Calculated properties

crystal	system	functional	remark	avg. bond length of surface O (CN = 3) [Å]	average Bader charge of surface O_3c [e]	avg. bond length of surface O (CN = 4) [Å]	average Bader charge of surface O_4c [e]
freestanding nanosheet of polar Pmn2_1-phase HfO$_{2}$ with (110) faces and 5 cation layers	indexing cell 3.4 Å × 5.1 Å × 3.8 Å, O-to-NH substitution density of 2 per 47 Å² per side	r2SCAN+rVV10	not checked against measurements	2.15	-1.34	2.21	-1.35